First-principles data

formula; symmetry; case; theory; resistivity times mean free path, ρλ (along c) [10⁻¹⁶ Ω m²]
rock salt TiC; Fm3̄m; (001) in-plane biaxial strain of -0.8%; optB88-vdW; 23.27